Computed values

[HSE] Ag2MnPbTe4 (space group I-42m), on the lattice of Ag2HgPbTe4: D(E) averaged from about 0.2 eV below to about 0.2 eV above EF = 0.058 states/eV per atom, spin polarisation in the vicinity of the Fermi level = 29.19 %, max. atomic spin moment ms = 4.656 μ_B
[r²SCAN] MoB2 (space group I41/amd): D(E) averaged from about 0.2 eV below to about 0.2 eV above EF = 0.410 states/eV per atom, Drude plasma energy ħω_p averaged over directions = 7.220 eV, unscreened plasma energy in the basal plane = 7.966 eV, unscreened plasma frequency along c = 5.431 eV, directionally averaged resistivity–mean free path product = 6.465 10⁻¹⁶ Ω m², basal-plane ρλ = 5.461 10⁻¹⁶ Ω m²
[HSE] Mn2Ge (space group P63/mmc), +1% biaxial strain in the (0001) plane: D(E) averaged from about 0.2 eV below to about 0.2 eV above EF = 0.609 states/eV per atom, spin polarisation in the vicinity of the Fermi level = -49.27 %, max. atomic spin moment ms = 4.282 μ_B
[HSE12s+SOC] TaNb3Se2 (space group P4mm): D(E) averaged from about 0.2 eV below to about 0.2 eV above EF = 0.535 states/eV per atom
[GGA-PBEsol] VRuCoSi3 (space group R3m), +2% biaxial strain in the (0001) plane, other dimensions held: D(E) averaged from about 0.2 eV below to about 0.2 eV above EF = 0.841 states/eV per atom, strain energy = 14.22 meV per atom, average in-plane stress (σxx + σyy)/2 (tensile > 0) = 7.565 GPa
[HISS] V2Al (space group Cmcm), at 9 GPa: D(E) averaged from about 0.2 eV below to about 0.2 eV above EF = 0.495 states/eV per atom
[MS-PBEl] Zr3V3SiAs2 (space group P-62m): D(E) averaged from about 0.2 eV below to about 0.2 eV above EF = 0.432 states/eV per atom, spin polarisation in the vicinity of the Fermi level = 9.98 %, max. atomic spin moment ms = 1.485 μ_B
[HSE] CaPtN (space group P4/mmm): D(E) averaged from about 0.2 eV below to about 0.2 eV above EF = 0.272 states/eV per atom, mean magnitude of the group velocity on the Fermi surface = 9.272 10⁵ m/s
[DFT-LDA] SrAgSi (space group P63/mmc): D(E) averaged from about 0.2 eV below to about 0.2 eV above EF = 0.849 states/eV per atom
[r²SCAN+rVV10] MnCo2Sn (space group Fm-3m), -3% uniaxial strain along [110]: D(E) averaged from about 0.2 eV below to about 0.2 eV above EF = 0.389 states/eV per atom, mean magnitude of the group velocity on the Fermi surface = 5.162 10⁵ m/s, spin polarisation in the vicinity of the Fermi level = 31.20 %, max. atomic spin moment ms = 3.409 μ_B, strain energy = 9.300 meV per atom, uniaxial stress (tension positive) = -7.626 GPa [expt.: unstrained MnCo2Sn (L2_1, Fm-3m): ordered moment 3.6 μB (for Mn)]
[HSE] ZrRhCoAl (space group F-43m) (remark: not the ground state): D(E) averaged from about 0.2 eV below to about 0.2 eV above EF = 0.263 states/eV per atom, spin polarisation in the vicinity of the Fermi level = 99.99 %, Hill-averaged shear modulus GH = 80.59 GPa, aggregate Young's modulus Y (VRH) = 207.9 GPa, single-crystal elastic constant C11 = 249.7 GPa, single-crystal elastic constant C12 = 122.3 GPa
[WC+SOC] HfTaIn4 (space group P4/mmm), +2% biaxial strain in the (001) plane, other dimensions held: D(E) averaged from about 0.2 eV below to about 0.2 eV above EF = 0.517 states/eV per atom
[r²SCAN] Cu4Ag4Ge (space group I4/mmm) (remark: doubtful): D(E) averaged from about 0.2 eV below to about 0.2 eV above EF = 0.244 states/eV per atom
[r²SCAN+D4] AlBNP (space group Pmm2), -2% biaxial strain in the (010) plane: D(E) averaged from about 0.2 eV below to about 0.2 eV above EF = 0.144 states/eV per atom, average in-plane stress (σxx + σyy)/2 (tensile > 0) = -4.873 GPa
[HSE] La2Zn3NiAl2 (space group P3m1): D(E) averaged from about 0.2 eV below to about 0.2 eV above EF = 0.557 states/eV per atom
[optB88-vdW] PdAg5 (space group Cmmm), +1.6% biaxial strain in the (100) plane: D(E) averaged from about 0.2 eV below to about 0.2 eV above EF = 0.267 states/eV per atom
[rVV10] TiSeTe (space group P3m1), on the lattice of MnSeTe: D(E) averaged from about 0.2 eV below to about 0.2 eV above EF = 0.482 states/eV per atom, mean magnitude of the group velocity on the Fermi surface = 2.677 10⁵ m/s
[r²SCAN] Sc2BiO2 (space group I4/mmm), on the lattice of Y2BiO2: D(E) averaged from about 0.2 eV below to about 0.2 eV above EF = 0.142 states/eV per atom
[r²SCAN] Ba2Zn2SiPb (space group P-6m2), +1.5% shear strain between [1-100] and [11-20]: D(E) averaged from about 0.2 eV below to about 0.2 eV above EF = 0.278 states/eV per atom, strain energy = 0.687 meV per atom, shear component of the stress tensor = 0.480 GPa
[HSE] Mg3Pt2Cu (space group P4/mmm): D(E) averaged from about 0.2 eV below to about 0.2 eV above EF = 0.211 states/eV per atom
[BEEF-vdW] Zr2ZnIn (space group I4/mmm): D(E) averaged from about 0.2 eV below to about 0.2 eV above EF = 0.801 states/eV per atom, mean magnitude of the group velocity on the Fermi surface = 4.031 10⁵ m/s
[HSE12] Sr2CaMg3 (space group P4/mmm): D(E) averaged from about 0.2 eV below to about 0.2 eV above EF = 0.669 states/eV per atom
[GGA-PBEsol] PtPd6Ag (space group Fm-3m): D(E) averaged from about 0.2 eV below to about 0.2 eV above EF = 1.501 states/eV per atom, Hill-averaged shear modulus GH = 59.92 GPa, aggregate Young's modulus Y (VRH) = 163.7 GPa, single-crystal elastic constant C11 = 249.8 GPa, single-crystal elastic constant C12 = 180.7 GPa, single-crystal elastic constant C44 = 86.68 GPa
[HLE17] L12 MnPt3 (space group Pm-3m), +1.6% biaxial strain in the (110) plane, other dimensions held: D(E) averaged from about 0.2 eV below to about 0.2 eV above EF = 0.883 states/eV per atom, mean magnitude of the group velocity on the Fermi surface = 3.977 10⁵ m/s, spin polarisation in the vicinity of the Fermi level = -14.12 %, max. atomic spin moment ms = 4.350 μ_B [expt.: unstrained MnPt3 (Pm-3m): ordered moment 3.72 μB (for Mn, Mn site, incompletely ordered alloy, polarized neutron diffraction)]
[HISS] Nb2AuB2 (space group Cmmm): D(E) averaged from about 0.2 eV below to about 0.2 eV above EF = 0.222 states/eV per atom
[HSE] NiAl2 (space group Fm-3m): D(E) averaged from about 0.2 eV below to about 0.2 eV above EF = 0.342 states/eV per atom, mean magnitude of the group velocity on the Fermi surface = 11.43 10⁵ m/s
[r²SCAN] CoSi2 (space group I4/mcm): D(E) averaged from about 0.2 eV below to about 0.2 eV above EF = 0.327 states/eV per atom
[rVV10] MgCd2HgTe4 (space group P2/m): D(E) averaged from about 0.2 eV below to about 0.2 eV above EF = 0.410 states/eV per atom
[r²SCAN+rVV10] Cr2MoVN4 (space group P3m1), +2.4% biaxial strain in the (0001) plane, other dimensions held: D(E) averaged from about 0.2 eV below to about 0.2 eV above EF = 0.550 states/eV per atom, strain energy = 24.12 meV per atom, average in-plane stress (σxx + σyy)/2 (tensile > 0) = 17.65 GPa
[HSE] Zr3AuAl3Si2 (space group P-62m): D(E) averaged from about 0.2 eV below to about 0.2 eV above EF = 0.397 states/eV per atom, Hill-averaged shear modulus GH = 51.82 GPa, aggregate Young's modulus Y (VRH) = 138.1 GPa, single-crystal elastic constant C11 = 188.0 GPa, single-crystal elastic constant C12 = 132.7 GPa, single-crystal elastic constant C13 = 97.90 GPa
[HSEsol] Zr4CN (space group Cmmm), +2% biaxial strain in the (010) plane: D(E) averaged from about 0.2 eV below to about 0.2 eV above EF = 0.436 states/eV per atom, strain energy = 16.07 meV per atom, average in-plane stress (σxx + σyy)/2 (tensile > 0) = 7.622 GPa
[r²SCAN] La2RhAu (space group Amm2): D(E) averaged from about 0.2 eV below to about 0.2 eV above EF = 0.632 states/eV per atom, mean magnitude of the group velocity on the Fermi surface = 4.671 10⁵ m/s, Drude plasma energy ħω_p averaged over directions = 4.103 eV, directionally averaged resistivity–mean free path product = 15.97 10⁻¹⁶ Ω m²